We ran HSE on wurtzite Al0.67Sc0.33N with Be on 4.17% of the cation sites and O on 4.17% of the anion sites (stress-free, one quasi-random Al30Sc16Be2N46O2 cell) (remark: this method missed its lab check) and found that its calculated energy gap (counting any defect levels) is 4.57 eV.
We ran r²SCAN on a Ga atom (bonded to 5 O; 2.76 Å from the defect) at interstitial H (charge -1; as a hydroxyl; nearest metals In at 2.6 Å, In at 2.6 Å, Ga at 2.7 Å, Ga at 2.8 Å and In at 2.8 Å) in amorphous InGaZnO4 of low density (5.24 g/cm³) (remark: such values missed their lab check; a learned potential made the glass; metals trap two of the electrons, and in HSE06 such forms are almost never as stable as charge +1) and found that its NQCC C_Q for Ga-71 is 16.9 MHz and its electric-field-gradient (EFG) asymmetry η is 0.08.
We ran r²SCAN+rVV10 on AlMe2Cl adsorbed on fluorinated bixbyite In2O3(111), with 10.1 F per nm² (coverage 0.56 per nm², intact) (remark: not checked against measurements; one of several forms of this termination; a bond of the surface opens) and found that its E_ads (vs. ½ [AlMe2Cl]2) is -1.79 eV.
When the reaction CCHC(C)O* → CHC* + CCO* on Ru(10-11) is calculated with rev-vdW-DF2, the TS bond distance of the cleaving C–C bond is 2.05 Å, the modulus of the imaginary harmonic frequency of the transition structure on a rigid slab is 534 1/cm, the net atomic Bader charges summed over the adsorbate in the transition state is -1.23 e and the ZPE(TS) − ZPE(reactant state) is -0.08 eV.
When W_Se in freestanding 1L WSe2 (2H phase, biaxial strain ε = +4%) is calculated with HSE (remark: not checked against measurements), the formation energy when neutral (from bcc W and solid Se) is 6.01 eV, the energy of formation when neutral, tungsten-rich environment is 5.10 eV and the energy of formation when neutral, selenium-rich environment is 7.81 eV.
We ran RPBE on r²SCAN geometries on the recoil ejection of O from the surface of rearranged form of amorphous SiO2 with OH (kick along the outward normal to the O atom, which has 2 O-Si bonds to the surface and lies 1.59 Å below the highest atom, 1.45 nm² cell at 0 K) (remark: not checked against measurements; a learned potential made the glass) and found that its neutral O removal energy at frozen geometry is 8.59 eV.
When perovskite-type SrTiO3 in which barium replaces 3 of the strontium atoms in 4 formula units (lowest arrangement found, (001) film at +1% biaxial strain, space group Pmm2, pseudocubic axes a ≤ b) is calculated with GGA-PBEsol (remark: not checked against measurements; for one orientation of the dopants), the lattice parameter a is 4.005 Å, the b-axis lattice constant is 4.005 Å, the lattice constant c is 3.919 Å, the formula-unit volume is 62.87 Å3 and the average bond angle at anions shared by neighboring octahedra is 172.5 degrees.
We ran PBEsol on r²SCAN geometries on a recoiling O atom in HfO2 (monoclinic baddeleyite structure, axes a < b < c, β = 99°, bonded to 4 Hf, 192-atom cell at 0 K, kicked about 3° off [001], 50° from pointing at a bonded neighbour, on a line that passes 0.2 Å from the O atom 2.6 Å ahead, one trajectory after a recoil of 20.6 eV) (remark: not checked against measurements; may be off, as a trajectory didn't conserve energy well) and found that its maximum potential energy along the trajectory relative to the perfect crystal is 15.36 eV.
When antipolar orthorhombic (Pbca) Hf0.5Zr0.5O2 with La on 6.25% of the cation sites and compensating vacancies on 1.56% of the O sites (clamped to the polar phase's (001) plane at -2% biaxial strain, in its own lowest orientation, one quasi-random Hf15Zr15La2O63 cell) is calculated with r²SCAN+rVV10, the effective number of nearest neighbors of O is 3.3 and the mean bond distance of O to its bonded neighbours is 2.143 Å.
We ran HSE06 on r²SCAN geometries on the 36 Ga atoms in a-In–Ga–Zn–O with cation ratio In:Ga:Zn = 1:3:2 (defect-free, melt-quenched sample 2) (remark: such values missed their lab check; a learned potential made the glass) and found that its average magnitude of the ⁷¹Ga quadrupole coupling constant C_Q over all Ga atoms is 16.7 MHz, its mean absolute ⁷¹Ga quadrupolar coupling constant C_Q over the 31 sites coordinated by 4 O atoms is 15.7 MHz and its mean absolute ⁷¹Ga quadrupolar coupling constant C_Q over the 5 sites coordinated by 5 O atoms is 23.1 MHz.
We ran rev-vdW-DF2//r²SCAN+rVV10 on the reaction O-H* + MoCl5 → O-MoCl4* + HCl at a full inhibitor layer of butyltrihydroxysilane (bound by Si(nBu)(OH)3 + OH* → SiC4H11O3* + H2O; 3.6 per nm²), less one molecule per cell, on a-Al2O3 (7.2 OH/nm²) (simulation cell cross-section 1.11 nm²) (remark: not checked against measurements; a product has no bond to the surface, and might desorb; one patch of a glass that a learned potential made; the reference layer relaxed to a lower form; the separated products may be too high; the slab has a lower form) and found that its reaction energy from the separated reactants to the separated products is -1.08 eV.
We ran ωB97M-V//ωB97X-D3(BJ) on the gas-phase dissociative electron attachment e⁻ + SnMe3(CF3) → SnMe2(CF3) + CH3⁻ (remark: not checked against measurements) and found that its minimum energy thermochemically required for the reaction at 0 K is 2.96 eV.